DFT results

tetragonal (P42/nmc) phase of HfO$_{2}$ doped with Y on 12.5% of cation sites, with 3.12% of the O sites vacant for charge compensation, σ = 0, single SQS configuration, Hf$_{28}$Y$_{4}$O$_{62}$
functional: DFT-LDA
remark: not checked against measurements; the tetragonal cell is distorted, and is tetragonal only on average; the cell is held, and may deform if free
mean optical permittivity: 5.05

tetragonal (P42/nmc) phase of Hf$_{0.5}$Zr$_{0.5}$O$_{2}$ doped with Sr on 6.25% of cation sites, with 3.12% of the O sites vacant for charge compensation, coherent with the (001) plane of the polar phase at 0% biaxial strain, in its own most stable orientation, one SQS supercell (Hf$_{15}$Zr$_{15}$Sr$_{2}$O$_{62}$)
functional: DFT (PBEsol)
remark: not checked against measurements; the tetragonal cell is distorted, and is tetragonal only on average
mean optical permittivity: 5.19

P42/nmc ZrO$_{2}$ containing 12.5 cation% Nb and compensating cation vacancies on 3.12% of the cation sites, σ = 0, single SQS configuration, Zr$_{27}$Nb$_{4}$O$_{64}$
functional: DFT-LDA
remark: not checked against measurements
mean optical permittivity: 5.72

tetragonal (P42/nmc) HfO2 with In on 6.25% of the cation sites and Nb on 6.25% of the cation sites, stress-free, one quasi-random Hf28In2Nb2O64 cell
functional: DFT (PBEsol)
remark: not checked against measurements; the tetragonal cell is distorted, and is tetragonal only on average
mean optical permittivity: 5.23

tetragonal polymorph of HfO$_{2}$ (P42/nmc) with titanium replacing 6.25% of the host cations, coherent with the (111) plane of the polar phase at +1% biaxial strain, in its own most stable orientation, one SQS supercell (Hf$_{30}$Ti$_{2}$O$_{64}$)
functional: DFT-LDA
remark: not checked against measurements; the tetragonal cell is distorted, and is tetragonal only on average
mean optical permittivity: 5.28

tetragonal (P42/nmc) phase of ZrO$_{2}$ doped with Y on 12.5% of cation sites, with 3.12% of the O sites vacant for charge compensation, coherent with the (111) plane of the polar phase at -2% biaxial strain, in its own most stable orientation, one SQS supercell (Zr$_{28}$Y$_{4}$O$_{62}$)
functional: DFT (PBEsol)
remark: not checked against measurements; the tetragonal cell is distorted, and is tetragonal only on average
mean optical permittivity: 5.39

monoclinic (P21/c) HfO2 with Sn on 37.5% of the cation sites, stress-free, one quasi-random Hf20Sn12O64 cell
functional: r2SCAN+rVV10
remark: not checked against measurements; the monoclinic phase is strongly distorted
mean optical permittivity: 4.43

barium-doped HfO$_{2}$ in the polar Pca2_1 phase, Ba on 6.25% of cation sites with compensating V_O on 3.12% of O sites, σ = 0, single SQS configuration, Hf$_{30}$Ba$_{2}$O$_{62}$
functional: r2SCAN meta-GGA
remark: not checked against measurements
mean optical permittivity: 4.65

Pb-doped monoclinic Hf$_{0.5}$Zr$_{0.5}$O$_{2}$ (P21/c) with Pb on 3.12% of cation sites and charge-compensating vacancies on 1.56% of O sites, σ = 0, single SQS configuration, Zr$_{16}$Hf$_{15}$PbO$_{63}$
functional: DFT-LDA
remark: not checked against measurements
mean optical permittivity: 5.25

t-phase (P42/nmc) ZrO$_{2}$ with Y and Ge dopants on 12.5% and 6.25% of the cation sites and compensating vacancies on 3.12% of the O sublattice, σ = 0, single SQS configuration, Zr$_{26}$Y$_{4}$Ge$_{2}$O$_{62}$
functional: HSE06 hybrid DFT
remark: not checked against measurements; the tetragonal cell is distorted, and is tetragonal only on average
mean optical permittivity: 4.52

tetragonal (P42/nmc) Hf0.5Zr0.5O2 with Ba on 3.12% of the cation sites and compensating vacancies on 1.56% of the O sites, clamped to the polar phase's (111) plane at -2% biaxial strain, in its own lowest orientation, one quasi-random Zr16Hf15BaO63 cell
functional: r2SCAN+rVV10
remark: not checked against measurements; the tetragonal cell is distorted, and is tetragonal only on average
mean optical permittivity: 4.84

tetragonal polymorph of HfO$_{2}$ (P42/nmc) with tellurium replacing 6.25% of the host cations, σ = 0, single SQS configuration, Hf$_{30}$Te$_{2}$O$_{64}$
functional: r2SCAN+rVV10
remark: not checked against measurements; the tetragonal cell is distorted, and is tetragonal only on average
mean optical permittivity: 4.85